DFT results

InGaZnO₄ in a low-density amorphous state at 4.75 g/cm³, Zn atom (bonded to 4 O; 2.59 Å from the defect) at interstitial H (charge +1; as a hydroxyl; nearest metals Ga at 2.4 Å, Zn at 2.6 Å, Ga at 3.2 Å, In at 3.2 Å and Ga at 3.4 Å)
functional: HSE06 on r2SCAN geometries
remark: such values missed their lab check; a learned potential made the glass; includes a lasting rearrangement of the glass
zinc-67 quadrupolar coupling C_Q: 16.2 MHz